K3Au3Sb2 (R-3m) (temperature: 600, bands: hse06, doping: 20) was studied in r2SCAN's bands fitted to HSE06's (with spin-orbit coupling), where its band gap (+) or band overlap (−) of the band structure used, in HSE06 with SOC equals 1.10 eV.
Within r2SCAN's bands fitted to HSE06's (with spin-orbit coupling), Ti3Se2S4 (C2/m) (temperature: 600, bands: hse06, doping: 21) is found to have a band gap (+) or band overlap (−) of the band structure used, in HSE06 with SOC of 0.38 eV.